Computed values

| Crystal | Space group | System | Functional | Theoretical E_gap [eV] | experiment |
|---|---|---|---|---|---|
| monoclinic Y6BiSe5 | No. 12 | (010) surface, film thickness 6.1 Å | HISS | 0.00 | - |
| cubic Ti6Ga2O | No. 225 | (111) surface, film thickness 13.9 Å | PBEsol | 0.00 | - |
| monoclinic Nb2CrMn3Ru6 | No. 12 | - | HSE06 | 0.00 | - |
| SrPd2In | R-3m | (11-20) surface, 11.5 Å film | HSE06 | 0.00 | - |
| simple cubic polonium | - | - | PBEsol+SOC | 0.00 | band gap 0 eV (metallic, no gap) |
| CaRuP | - | thin (100)-oriented layer, slab thickness of about 12 Å, surface indexed in the ordered cell | HSE06 | 0.00 | - |
| monoclinic In6AlGa3P10 | No. 6 | - | r2SCAN | 1.09 | - |
| rhombohedral Si2S3 | No. 148 | - | QSGW | 1.54 | - |